{"compound": "the gas-phase reaction Hf(CH3)2Cp2 + SiH(NH2)3 → HfH(CH3)Cp2 + Si(CH3)(NH2)3", "system": "second reactant: a molecular model of a hydride on nitride; surface modeled: silicon nitride", "method": "transition-state theory with Eckart tunneling on r²SCAN-D4//ωB97X-D3(BJ)", "remark": "not checked against measurements", "log10 k at 100 °C (high-pressure limit, k in cm³ molecule⁻¹ s⁻¹)": -27.3, "log10 k at 200 °C (high-pressure limit, k in cm³ molecule⁻¹ s⁻¹)": -25.2, "log10 k at 300 °C (high-pressure limit, k in cm³ molecule⁻¹ s⁻¹)": -23.8, "log10 k at 400 °C (high-pressure limit, k in cm³ molecule⁻¹ s⁻¹)": -22.9}
{"compound": "otherwise H-covered Si(001) with a (2×1) reconstruction", "system": "reaction SiH2Cl2(g) → SiH2Cl* + Cl* (dissociative adsorption; SiH2Cl goes to the C atom and Cl to the Si atom) at the two atoms of one dimer (bare Si and bare C), 2.36 nm² cell", "method": "HSE06-D3(BJ)//r²SCAN+rVV10", "remark": "r2SCAN+rVV10 missed its lab check on barriers", "activation energy from the adsorbed state [eV]": 0.03, "TS energy vs. separated reactants [eV]": -0.57, "reverse barrier height Eb,rev [eV]": 2.02, "ΔE‡_overall, largest rise from any state to a subsequent one [eV]": 0.03}
{"compound": "dissociation of adsorbed SiFN(CH3)2 into SiN(CH3)2* and F* on Si-terminated t-WSi2(112) (tetragonal)", "method": "harmonic transition-state theory on optB88-vdW//rev-vdW-DF2", "remark": "the same calculation in rev-vdW-DF2 missed its lab check on barriers", "log10 kf(200 °C) in s⁻¹": 5.3, "log10 kf(300 °C) in s⁻¹": 6.8, "log10 kf(400 °C) in s⁻¹": 7.8, "lg(k_rev/s⁻¹) at 300 °C, site-normalised, unit coverages": 4.5}
{"compound": "monoclinic HfO2 (P21/c)", "system": "clamped to the polar phase's (111) plane at +3% biaxial strain, in its own lowest orientation", "method": "DFT (r2SCAN)", "remark": "not checked against measurements", "direction-averaged clamped-strain static permittivity": 18.9, "static permittivity normal to the film at fixed strain, with its long axis at about 55° to the film's normal, its twofold axis at about 55° to the film's normal and the normal within its obtuse angle": 19.2, "mean high-frequency relative permittivity": 4.66, "lowest principal static κ at fixed strain": 15.2, "intermediate principal clamped static permittivity ε^S": 19.9, "maximum principal value of the clamped static dielectric tensor (constant strain)": 21.7}
{"compound": "clean TiN(100)", "system": "reaction HfCl4 → HfCl3* + Cl* at a full inhibitor layer of ethanol (bound by EtOH → C2H5O* + ½ H2; 6.7 per nm²), less one molecule per cell,, 1.78 nm² cell", "method": "r²SCAN+rVV10", "r‡(Hf–Cl) for the reacting atoms [angstrom]": 3.14, "r‡(Hf–N) for the reacting atoms [angstrom]": 2.75, "r‡(Cl–Ti) for the reacting atoms [angstrom]": 2.73}
{"compound": "gas-phase dissociation InMe2(SMe)⁺ → InMe2⁺ + SMe", "method": "ωB97M-V//ωB97X-D3(BJ)", "remark": "not checked against measurements", "energy change on dissociation at 0 K [eV]": 0.92}
{"compound": "MoFCl3⁻ + F dissociation channel of electron attachment to an isolated MoF2Cl3 molecule", "method": "ωB97M-V//ωB97X-D3(BJ)", "remark": "not checked against measurements", "thermodynamic threshold (T = 0 K) [eV]": 0.65}
{"compound": "layer of adsorbed C atoms on Ni/Si-terminated NiSi(010) (lattice parameters b < a < c)", "system": "1.16 nm² cell", "method": "RPBE//rev-vdW-DF2", "remark": "not checked against measurements; the surface itself rearranges; at best metastable in rev-vdW-DF2", "adlayer formation energy per adsorbate at 12.1/nm², with gaseous CH4 and H2 as reference states [eV]": 2.91, "adlayer formation energy per adsorbate at 13.9/nm², with gaseous CH4 and H2 as reference states [eV]": 3.06}
{"compound": "m-ZrO2 (-101) slab in vacuum (P21/c, 8 cation layers)", "system": "with 3 HCl taken up on each face per 35 Å² cell", "method": "LDA on r²SCAN+rVV10 geometries", "remark": "not checked against measurements", "specific surface energy (mean of both faces, relative to the crystal and free HCl at 0 K) [J m⁻²]": -0.7, "formation energy relative to monoclinic P21/c bulk and gas-phase HCl at 0 K [meV per cation]": -179.6, "energy of adsorption on the initially bare film, per HCl (negative when energetically favoured) [eV]": -1.596}
{"compound": "antipolar orthorhombic (Pbca) ZrO2 doped with 6.25 cat.% Cd, charge-compensated by oxygen vacancies on 3.12% of the O sites", "system": "stress-free, one quasi-random Zr30Cd2O62 cell", "method": "r²SCAN+rVV10", "V/N_cation [Å3]": 33.90}
{"compound": "diamond (carbon)", "system": "(H_i–C_i) defect complex, charge -1, Cs symmetry, local vibrational mode: the 4th highest of 7 found about its light atoms, a bend or wag of H across its bond to C", "method": "DFT (r2SCAN)", "harmonic frequency ω [cm^-1]": 1738}
{"compound": "amorphous InGaZnO4 quenched at 3 K/ps", "system": "O atom (bonded to 1 In, 1 Ga and 2 Zn at 1.87 to 2.27 Å), defect-free, quenched sample 3", "method": "LAK on r²SCAN geometries", "remark": "such values missed their lab check; a learned potential made the glass", "¹⁷O C_Q [MHz]": 2.18}
{"compound": "wurtzite aluminum nitride", "system": "As_N, charge +2, 2 unpaired electrons", "method": "r²SCAN + T-matrix", "remark": "not checked against measurements; the defect's scattering is probably a little low; a weak resonance can come from the cell's size; leaves out scattering by the defect's spin or reorientation; rough, as its electronic state depends on the k-points", "resonance frequency for phonon scattering [THz]": 3.1}
{"compound": "Al adatom on Pd(111)", "method": "DFT (PBEsol)", "adatom–Pd bond length (shortest) at the lowest-barrier diffusion transition state [angstrom]": 2.30, "adatom height at the transition state of the easiest hop, relative to the clean surface's outermost atom [angstrom]": 1.70, "QTAIM (Bader) charge at the saddle point of the lowest-barrier hop [e]": 1.22, "absolute Hirshfeld spin moment of the adatom at the saddle point of the easiest hop [Bohr magnetons]": 0.00}
{"compound": "amorphous In-Zn-O with In:Zn = 1:3", "system": "O atom (bonded to 1 In and 3 Zn at 1.90 to 2.17 Å), defect-free, quenched sample 4", "method": "HSE06 on r²SCAN geometries", "remark": "such values missed their lab check; a learned potential made the glass", "¹⁷O C_Q [MHz]": -1.40}
{"compound": "zinc-blende cadmium telluride", "system": "(H_i–H_i) defect complex, in its lowest form at each charge", "method": "DFT (r2SCAN)", "remark": "not checked against measurements", "minimum principal component of the elastic dipole tensor for q = 0 (positive = expansive) [eV]": 1.2, "second-largest principal component of the elastic dipole tensor for charge state 0 (positive if the defect expands the lattice) [eV]": 1.5, "highest principal component of the elastic dipole tensor, P_max (charge state 0, positive for expansion of the host) [eV]": 1.5}
{"compound": "hydroxylated (101) face of α-cristobalite SiO2 with 4.9 OH nm⁻² present as single silanols", "system": "band of the Si-H stretch of SiH3 bonded to O (3 modes per cell) at the reacting site after the step O-H* + SiH3(NiPr2) → O-SiH3* + HNiPr2, 1.6 nm² cell", "method": "DFT (PBEsol)", "remark": "not checked against measurements; the product may have lower forms; rough, from few k-points", "in-plane infrared intensity Ix + Iy per cell [km/mol]": 370}
{"compound": "the gas-phase reaction BiH2(nPr) → BiH + C3H8", "method": "transition-state theory on ωB97M(2)//PBE0-D3(BJ)", "remark": "not checked against measurements; the products need a change of spin", "log10 of the high-pressure-limit unimolecular rate constant k∞ in s⁻¹ at 200 °C": -3.1, "log10 of the high-pressure-limit unimolecular rate constant k∞ in s⁻¹ at 300 °C": -0.2, "log10 of the high-pressure-limit unimolecular rate constant k∞ in s⁻¹ at 400 °C": 1.8}
{"compound": "gas-phase ion-pair formation e⁻ + IrCp(thf) → Ir(thf)⁺ (rearranged) + Cp⁻ + e⁻", "system": "thf: tetrahydrofuran", "method": "B2GP-PLYP-D3(BJ)//ωB97X-D3(BJ)", "remark": "not checked against measurements; a ground state's spin is unsure", "thermodynamic threshold (T = 0 K) [eV]": 7.00}
{"compound": "gas-phase reaction Al(OiPr)3 → Al(OiPr)2 + OiPr", "method": "a collision-limit estimate on ωB97M(2)//PBE0-D3(BJ)", "remark": "not checked against measurements", "log10 of the upper-bound first-order rate constant (s⁻¹) in the high-pressure limit at 200 °C": -32.5, "log10 of the upper-bound first-order rate constant (s⁻¹) in the high-pressure limit at 300 °C": -23.0, "log10 of the upper-bound first-order rate constant (s⁻¹) in the high-pressure limit at 400 °C": -16.4}
{"compound": "HZO (HfZrO4)", "space_group": "P21", "system": "Ta_Zr, an ordered alloy", "method": "hybrid DFT (HSE06)", "remark": "this method missed its lab check", "maximum stable charge state [e]": 1, "lowest thermodynamically stable charge state [e]": -1}
{"compound": "non-crystalline In–Ga–Zn oxide with [In]:[Ga]:[Zn] = 2:1:1", "system": "In atom (bonded to 6 O; 2.63 Å from the defect) at interstitial H (charge -1; as a hydroxyl; nearest metals In at 2.4 Å, In at 2.6 Å, Zn at 2.6 Å, In at 2.6 Å and In at 3.3 Å)", "method": "DFT (r2SCAN)", "remark": "not checked against measurements; a learned potential made the glass; it may ionize in a larger cell; metals trap two of the electrons, and in HSE06 such forms are almost never as stable as charge +1; without the cell's charged background, about 0.2 eV higher per unit of positive charge; with the core hole its sign may differ", "initial-state In 1s core-level shift (CLS) from the mean In binding energy in the defect-free film [eV]": 0.20, "initial-state In 1s core-level binding energy shift relative to the same atom in the defect-free structure [eV]": 0.25}
{"compound": "gaseous NiCp2", "method": "r²SCAN-D4//ωB97X-D3(BJ)", "remark": "the singlet is spin-contaminated, so the true gap may be twice this", "spin-state splitting (singlet minus triplet) [kJ/mol]": 33.5}
{"compound": "amorphous Si3N4 with 4.3 NH2 and 4.3 NH per nm²", "system": "reaction N-H* + Ru(tmm)(CO)3 → N-Ru(CO)3(tmm·H)* (Ru(tmm)(CO)3 = tricarbonyl(trimethylenemethane)ruthenium) at a full inhibitor layer of CF3COOH (bound by CF3COOH + NH2* → C2O2F3* + NH3; 3.4 per nm²), 1.16 nm² cell", "method": "optB88-vdW//r²SCAN+rVV10", "remark": "not checked against measurements; from a constrained structure, not a true saddle; its edge-sharing tetrahedra may be unusually reactive; one patch of a glass that a learned potential made; the slab has a lower form; the true top may be higher", "apparent activation energy relative to the separated reactants [eV]": 1.37, "activation barrier from the adsorbed state [eV]": 2.11, "change in transition-state energy on inhibition, inhibited minus uninhibited, most favourable site on each surface [eV]": 1.24}
{"compound": "Sc substituting for Al at the Σ3 (112)[1-10] symmetric tilt grain boundary in L12 Al3Sc", "system": "0.61 solute atoms per nm²", "method": "LAK + Landauer transport", "remark": "the same calculation in r2SCAN missed its lab check on pure metals' clean boundaries; may not be converged", "RA_doped − RA_clean [fΩ m²]": 0.020, "ASR (area-specific resistance) [fΩ m²]": 1.80, "R̄ [%]": 50.2, "areal Landauer conductance [×10¹⁵ S/m²]": 0.2795}
{"compound": "cyclo[CCHCHCHCH](ads) → CHCHCHCHC(ads) on Ir(111)", "method": "optB88-vdW//rev-vdW-DF2", "remark": "not checked against measurements", "energy of reaction with all species adsorbed separately [eV]": -0.73}
{"compound": "amorphous In-Zn-O with In:Zn = 1:5", "system": "O atom (bonded to 1 In and 3 Zn; 3.65 Å from the defect) at an O vacancy (charge 0; the missing O was bonded to 4 Zn; nearest metals Zn at 1.7 Å, Zn at 1.9 Å, Zn at 2.1 Å, Zn at 2.8 Å and Zn at 2.9 Å)", "method": "LAK on r²SCAN geometries", "remark": "such values missed their lab check; a learned potential made the glass; it may ionize in a larger cell", "¹⁷O C_Q [MHz]": 3.88}
{"compound": "splitting of Si(CH3)3(OH)* into co-products Si(CH3)3* and OH* on the (0001) face of ruthenium", "method": "optB88-vdW//rev-vdW-DF2", "remark": "not checked against measurements", "energy of reaction with all species adsorbed separately [eV]": 0.23}
{"compound": "the gas-phase protolysis Al(CH3)3 + H2O2 → Al(CH3)2(OOH) + CH4", "method": "ωB97M-V//ωB97X-D3(BJ)", "ΔrH(298 K) [kJ/mol]": -156.8, "reaction free energy ΔG at 100 °C and 1 bar [kJ/mol]": -146.4, "reaction free energy ΔG at 200 °C and 1 bar [kJ/mol]": -144.0, "reaction free energy ΔG at 300 °C and 1 bar [kJ/mol]": -141.5, "reaction free energy ΔG at 400 °C and 1 bar [kJ/mol]": -139.1}
{"compound": "Si3Ge (P-4m2) with As on 4.17% of the Si sites (1.5×10²¹ cm⁻³)", "system": "ordered alloy, periodic array of neutral dopants, site beside 2 Si and 2 Ge, at the undoped r2SCAN lattice, site symmetry mm2, no spin-orbit coupling", "method": "LAK on r²SCAN geometries", "remark": "not checked against measurements; another form is close in energy, and other methods may prefer it", "relative band velocity at EF (doped/undoped, with the dopant-array band-folding correction)": 0.96, "unfolded spectral weight at the Fermi wave vector kF [%]": 89, "projection of the band onto As atoms at the Fermi surface [%]": 7.8, "percentage contribution of the replaced atom to the undoped band at the Fermi level [%]": 3.0}
{"compound": "*CoI2 → *CoI + *I over Co(0001)", "method": "RPBE//rev-vdW-DF2", "remark": "no saddle was found on the path", "barrier along the proposed path, relative to the adsorbed reactant [eV]": 0.18}
{"compound": "non-crystalline In–Ga–Zn oxide with [In]:[Ga]:[Zn] = 1:1:2", "system": "Ga atom (bonded to 4 O; 3.26 Å from the defect) at interstitial H (charge -1; as H on metal; nearest metals Zn at 1.7 Å, In at 1.9 Å, Zn at 3.2 Å, Ga at 3.3 Å and Ga at 3.3 Å)", "method": "DFT (r2SCAN)", "remark": "such values missed their lab check; a learned potential made the glass; usually not the lowest form at this charge; the sign means little, as η is near 1", "NQCC C_Q for Ga-71 [MHz]": 14.0, "EFG asymmetry parameter η": 0.96}